DFT results

Compound & Space group & Case & Theory & Remark & Result \\
\hline
Nb$_{3}$Au & P4/mmm & (1 1 0) surface plane, 9.5-Å-thick slab & HSE06 & doubtful & DOS within ~0.2 eV of E$_{F}$ 0.771 states/eV per atom \\
MAX-phase V$_{2}$GaC & - & Bi$_\text{Ga}$, 1 in every 8 substituted & vdW-DF2 & - & energy of substitution 2.07 eV \\
MgSc4Ir2Cu & R-3m & neutral Ir-on-Sc antisite (next to 1 Cu, 4 Ir, 3 Mg and 6 Sc), 32-atom cell, from the pure elements & HSE06 & doubtful: it includes the strain energy of another functional's geometry & formation enthalpy 0.74 eV \\
CsCl-type CoSi & Pm$\bar{3}$m & W$_\text{Co}$, 1 in every 16 substituted & vdW-DF-C09 & doubtful: it includes the strain energy of another functional's geometry & energy of substitution 1.31 eV \\